Within r2SCAN, SrCuPtSn2 (I-4m2) (in the unit cell of SrCuPtGe2) is found to have a ⟨d_NN⟩ of 2.669 Å and an average distance from the Sn site to its 5 nearest neighbors of 2.530 Å.
Within PBEsol, LaNi2P2 (I4/mmm) (+2% biaxial strain parallel to (001), zero out-of-plane strain) is found to have a product of resistivity and electron mean free path along the c direction of 12.65 10⁻¹⁶ Ω m², an energy relative to the unstrained structure of 12.36 meV/atom and an average in-plane stress (tensile positive) of 6.265 GPa.